Simulation summary

Q: What does SCAN give for a (111) film of Ag2O (about 8 Å thick)?
A: The ionization energy is 5.16 eV.

Task: estimate the PBE0@PBE result for the β-silicon nitride(0001) surface (5.8-Å-thick slab).
Answer: ionization energy 7.46 eV

Q: What does DFT-PBEsol give for a slab cut parallel to the (100) plane of hafnium oxide (t ≈ 10 Å, outermost O atoms replaced with S)?
A: The ionization energy is 6.62 eV.

Q: What does DFT-r2SCAN give for the (010) surface of MoGe2 [Pnma] (3.5 Å film)?
A: The ionization energy is 4.54 eV.

Q: What does DFT-r2SCAN give for the (100) surface of monoclinic InGaO3 [C2/m] (12.7 Å film)?
A: The ionization energy is 6.92 eV.

Q: What does DFT-PBE give for the B1 yttrium nitride(110) surface (10.3-Å-thick slab)?
A: The ionization energy is 2.88 eV.

Task: estimate the DFT-PBEsol result for a two-dimensional crystal of gallium selenide.
Answer: ionization energy 5.87 eV

Q: What does PBEsol+D3(BJ) give for the NaAgO2(100) surface [C2/m, monoclinic] (5.6-Å-thick slab)?
A: The ionization energy is 5.53 eV.